DFT results

The 15 O atoms (those within 4 Å of the defect) at an O vacancy holding one H (charge +1; as H on metal; the missing O was bonded to 1 In and 2 Ga; nearest metals In at 1.6 Å, Ga at 1.9 Å, Ga at 3.2 Å, In at 3.2 Å and Ga at 3.3 Å) in amorphous In-Ga oxide (In:Ga = 2:1) was studied in r²SCAN (remark: not checked against measurements; a learned potential made the glass; includes a lasting rearrangement of the glass; without the cell's charged background, about 0.2 eV higher per unit of positive charge), where its mean initial-state O 1s binding-energy shift (relative to the same atoms without the defect) equals -0.08 eV.
Within TASK, a Si dangling bond (backed by three N) with P in place of the Si near the interface of SiO2 on Si3N4 (model 2) (2.3 Å into the amorphous Si3N4 from interface 1) (remark: one site in one model; a metastable level in HSE06; its depth differs with its charge; the same calculation in HSE06 missed its lab check) is found to have a transition level above valence band of amorphous Si3N4 (0/-1) of 2.74 eV.
Within ωB97M-V//r2SCAN+rVV10, the etch step (*O)3Si(OH) + HCl(g) + H2O(g) → (*O)3SiCl + H2O(g) + H2O(g) (HCl replacing OH, with H2O as the proton's relay) on amorphous SiO₂ surface with 4.1 OH nm⁻² (at a site where one Si atom starts bonded to O at 1.59, O at 1.61, O at 1.64, O at 1.65 Å, 1.45 nm² cell) (remark: not checked against measurements; a proton is already shared or passed in the adsorbed state; one patch of a glass that a learned potential made; one site of one small amorphous model; the surface is metastable, as it has a lower form) is found to have a co-adsorption energy of both molecules before reaction (negative if bound) of -1.01 eV.
A Mg dopant on an Al site in rhombohedral LaAlO₃ was studied in HSE06 (remark: r2SCAN misplaces the host's 4f levels; a lower state may be missing; a charge may not be stable; the carriers may be the host's own; the host's gap may be too narrow; not checked against measurements), where its transition level above valence band (+1/0) equals 0.35 eV and its transition level below conduction band (+1/0) equals 5.13 eV.
Within harmonic transition-state theory on RPBE//rev-vdW-DF2, the reaction Ru(cymene)(chd)* → Ru(chd)* + cymene* on Ru(10-15) precovered with 5.9 NH per nm² (1.69 nm² cell, chd: 1,3-cyclohexadiene, cymene: p-cymene) (remark: the barrier may be far too high, as the path may not begin at the reactant's lowest pose; the layer rearranges into a higher form than its reference, and a lower one may exist; the search may have missed a lower arrangement of the layer; may be too fast, as any rise to the separated fragments isn't counted) is found to have a log10 of the reaction probability per collision from the gas (300 °C, if the layer doesn't block it) of -29.0.
The reaction Ge-O + NH3 → Ge-NH2 + H-O of one molecule with one Ge-O bond in a-GeO₂ (at one 1.76 Å bond picked as typical, with the attacked Ge bonded to O at 1.76, O at 1.76, O at 1.76 and O at 1.77 Å, and the leaving O to 2 Ge at an angle of 126° to the bond) was studied in rev-vdW-DF2 on r2SCAN+rVV10 geometries (remark: the same calculation in r2SCAN+rVV10 missed its lab check on reaction energies; a learned potential made the glass; other bonds change too; includes a lasting rearrangement of the glass), where its reaction energy (from the free gas and the empty glass, negative if favourable) equals -0.10 eV.
the reaction Al(dmap)(CH3)2* → Al(CH3)2* + dmap* on Al/Ni-terminated NiAl(110) precovered with 2.4 dmap per nm² (1.64 nm² cell, dmap: 1-dimethylamino-2-propoxide) was studied in harmonic transition-state theory on r2SCAN+rVV10//rev-vdW-DF2 (remark: the same calculation in rev-vdW-DF2 missed its lab check on clean surfaces' barriers; the layer has a lower arrangement that the search missed; the layer rearranges into a higher form than its reference, and a lower one may exist; may be too fast, as any rise to the separated fragments isn't counted), where its log10 of the forward rate constant in s⁻¹ (200 °C) equals -5.7, its log10 of the forward rate constant in s⁻¹ (300 °C) equals -2.8, its log10 of the forward rate constant in s⁻¹ (400 °C) equals -0.6 and its log10 of the reaction probability per collision from the gas (300 °C, if the layer doesn't block it) equals -15.9.
The band of the Rh-O stretch of O bonded to Mo and Rh (one mode per cell) at the reacting site after the step MoO2Cl* → MoO2* + Cl* (earlier: MoO2Cl2 dissociates at its bond to Cl) on bare Rh(111) surface (1.0 nm² cell) was studied in r2SCAN+rVV10 (remark: such values missed their lab check in r2SCAN+rVV10; the product may have lower forms), where its harmonic wavenumber equals 350 cm-1.